Simulation summary

La5In2Bi (I4/mcm) was studied in r2SCAN meta-GGA, where its Bi quadrupolar coupling constant CQ (absolute value) equals 181 MHz and its position of the highest-frequency peak in the bismuth NQR spectrum equals 30.2 MHz.
Within r2SCAN+rVV10 with HSE06 band edges, MoSe2 on Bi2Te3 is found to have a CBO (MoSe2 relative to Bi2Te3) of 1.306 eV.
Within r2SCAN meta-GGA, a neutral missing Sn atom (v_Sn) in ScZn2Sn (P4/mmm) (Sn-rich) (remark: ends as Zn on Sn's site beside a vacancy of Zn) is found to have a net moment change of 0.0 μ_B.
Within r2SCAN+rVV10, C2H6N4O4PRb (Fdd2) is found to have an rms displacement u_rms of Rb along [100] at T = 298 K of 0.130 Å, a r.m.s. amplitude of vibration of rubidium parallel to the b axis at 298 K of 0.147 Å, a Rb c-axis RMS displacement at 298 K of 0.137 Å, an rms displacement u_rms of C along [100] at T = 298 K of 0.114 Å, a r.m.s. amplitude of vibration of carbon parallel to the b axis at 298 K of 0.107 Å and a C c-axis RMS displacement at 298 K of 0.124 Å.
FeRhAl2 (P4/mmm) was studied in r2SCAN + spin-orbit coupling, where its mL(Fe) with spins along the c direction equals 0.046 μ_B and its orbital moment of Fe for a-axis magnetisation equals 0.044 μ_B.
Hg2TcF5 (C2/m) was studied in r2SCAN+rVV10, where its Hg-site Vzz equals 22.2 ×10²¹ V/m², its EFG asymmetry (Hg) equals 0.78, its Hg quadrupolar coupling constant CQ (absolute value) equals 207 MHz and its position of the highest-frequency peak in the mercury NQR spectrum equals 114 MHz.
Ca2Ir4PtB4 (Fmmm) was studied in r2SCAN meta-GGA, where its Pt-site Vzz equals -22.7 ×10²¹ V/m² and its EFG asymmetry (Pt) equals 0.94.
Interstitial H (H_i) in hexagonal antiperovskite Ba3SbN (P63/mmc) was studied in r2SCAN+rVV10 with HSE06 band edges, where its charge-state transition level (+1/−1) under the CBM equals 0.16 eV.